crystal & space group & system & theory & ΔH_f [eV atom⁻¹] \\
\hline
MnFeGaSe₄ & I4̄, No. 82 & - & r2SCAN+rVV10 & -0.62 \\
YBiBr₆ & R3, No. 146 & - & PBE & -1.35 \\
ordered Mg₀.₅Zn₀.₅BeSe₂ & I4̄2m, No. 121 & - & r2SCANh & -1.03 \\
Rb3CuF5 & P4/mbm & - & r2SCAN & -2.61 \\
Li2ZnH4 & Fd-3m & - & PBE & -0.20 \\
TiIrP & Pnma & no spin & r2SCAN & -1.13 \\
Ti₈Ru₃Si₅ & I422, No. 97 & - & r2SCAN & -0.74 \\
KB₅O₇(OH)₂·H₂O & P2₁/c, No. 14 & - & r2SCAN+rVV10 & -2.17 \\